First-principles data

Calculations on Y₁₆Cu₂P₈S₇ (space group P3̄m1) with r2SCAN yield a volume of 21.8 Å³/atom. Calculations on Ni4TaNb3Sb4O24 (space group P2) with r2SCAN+U yield a volume of 11.3 Å³/atom.